monoclinic V2AgTlO6 (C2/c, no. 15), hole-type charge carriers; r2SCAN with spin–orbit coupling (remark: The holes are so heavy that they may hop rather than move in bands, which the calculation assumes); thermoelectric power at 600 K and a carrier density of 1e+18 cm⁻³: 836 uV/K; thermoelectric power at 600 K and a carrier density of 1e+19 cm⁻³: 638 uV/K; thermoelectric power at 600 K and a carrier density of 1e+20 cm⁻³: 439 uV/K; thermoelectric power at 600 K and a carrier density of 1e+21 cm⁻³: 238 uV/K
monoclinic ordered AgInTe0.5Se1.5 (C2, no. 5), hole-type charge carriers; r2SCAN with spin–orbit coupling (remark: The undoped crystal's own electrons and holes change the coefficient by 10 μV/K or more up to 10¹⁸ per cm³ at 600 K and up to 10¹⁹ at 900 K, and the second set's often at heavier doping and lower temperature too. Those values, of which some even have their sign reversed, hang on the gap, and on giving electrons and holes the same relaxation time. r2SCAN usually makes a gap too narrow. HSE06 gives these bands a gap of 0.85 eV); thermoelectric power at 600 K and a carrier density of 1e+18 cm⁻³: 260 uV/K; thermoelectric power at 600 K and a carrier density of 1e+19 cm⁻³: 384 uV/K; thermoelectric power at 600 K and a carrier density of 1e+20 cm⁻³: 216 uV/K; thermoelectric power at 600 K and a carrier density of 1e+21 cm⁻³: 94 uV/K
tetragonal Cr2BiAgO8 (I-4, no. 82), conduction electrons; HSE06 with spin–orbit coupling; thermoelectric power at 600 K and a carrier density of 1e+18 cm⁻³: -739 uV/K; thermoelectric power at 600 K and a carrier density of 1e+19 cm⁻³: -541 uV/K; thermoelectric power at 600 K and a carrier density of 1e+20 cm⁻³: -344 uV/K; thermoelectric power at 600 K and a carrier density of 1e+21 cm⁻³: -156 uV/K
AgHg2AlS4 (I-42m), holes; r2SCAN with spin–orbit coupling (remark: The undoped crystal's own electrons and holes change the coefficient by 10 μV/K or more up to 10¹⁹ per cm³ at 900 K, and the second set's often at heavier doping and lower temperature too. Those values, of which some even have their sign reversed, hang on the gap, and on giving electrons and holes the same relaxation time. r2SCAN usually makes a gap too narrow. HSE06 gives these bands a gap of 1.55 eV); thermoelectric power at 600 K and a carrier density of 1e+18 cm⁻³: 774 uV/K; thermoelectric power at 600 K and a carrier density of 1e+19 cm⁻³: 582 uV/K; thermoelectric power at 600 K and a carrier density of 1e+20 cm⁻³: 384 uV/K; thermoelectric power at 600 K and a carrier density of 1e+21 cm⁻³: 189 uV/K
rhombohedral Nb3TiO6 (R-3, no. 148), conduction electrons; HSE06 with spin–orbit coupling; thermoelectric power at 600 K and a carrier density of 1e+18 cm⁻³: -753 uV/K; thermoelectric power at 600 K and a carrier density of 1e+19 cm⁻³: -554 uV/K; thermoelectric power at 600 K and a carrier density of 1e+20 cm⁻³: -356 uV/K; thermoelectric power at 600 K and a carrier density of 1e+21 cm⁻³: -156 uV/K
monoclinic Ca5Ge2N6 (C2/c, no. 15), conduction electrons; r2SCAN with spin–orbit coupling; thermoelectric power at 600 K and a carrier density of 1e+18 cm⁻³: -440 uV/K; thermoelectric power at 600 K and a carrier density of 1e+19 cm⁻³: -247 uV/K; thermoelectric power at 600 K and a carrier density of 1e+20 cm⁻³: -93 uV/K
MgMoO4 (I41/amd), electrons; r2SCAN with spin–orbit coupling; thermoelectric power at 600 K and a carrier density of 1e+18 cm⁻³: -692 uV/K; thermoelectric power at 600 K and a carrier density of 1e+19 cm⁻³: -495 uV/K; thermoelectric power at 600 K and a carrier density of 1e+20 cm⁻³: -304 uV/K; thermoelectric power at 600 K and a carrier density of 1e+21 cm⁻³: -152 uV/K
CaAu2O4 (I41/a), electrons; r2SCAN with spin–orbit coupling; thermoelectric power at 600 K and a carrier density of 1e+18 cm⁻³: -707 uV/K; thermoelectric power at 600 K and a carrier density of 1e+19 cm⁻³: -509 uV/K; thermoelectric power at 600 K and a carrier density of 1e+20 cm⁻³: -312 uV/K; thermoelectric power at 600 K and a carrier density of 1e+21 cm⁻³: -126 uV/K